Computed values

compound & space group & theory & result \\
\hline
V2MnFeIr2Al2 & P-4m2 & r2SCAN & magnitude of m_s(Fe) with SOC 2.11 μ_B \\
K2UAsS5 & Cmc21 & r2SCAN+rVV10 & magnitude of m_s(U) with SOC 1.04 μ_B \\
Ir4Ni3V2 & C2/m & r2SCAN & magnitude of m_s(V) with SOC 0.15 μ_B; magnitude of m_s(Ir) with SOC 0.11 μ_B; total spin magnetic moment with spin-orbit coupling 1.02 μB per formula unit \\
PuGaK2Br6 & P2_1/c & r2SCAN+U & magnitude of m_s(Pu) with SOC 4.64 μ_B; total spin magnetic moment with spin-orbit coupling 4.85 μB per formula unit \\
IrSr3O6 & R-3 & r2SCAN & magnitude of m_s(Ir) with SOC 1.13 μ_B; magnitude of m_s(O) with SOC 0.16 μ_B \\
Sn2CrSr3O9 & C2/m & r2SCAN+U & magnitude of m_s(Cr) with SOC 1.68 μ_B \\
tulameenite (CuPt2Fe) & - & r2SCAN & magnitude of m_s(Fe) with SOC 3.48 μ_B \\
Al8Ir2W & Immm & r2SCAN & magnitude of m_s(W) with SOC 0.34 μ_B \\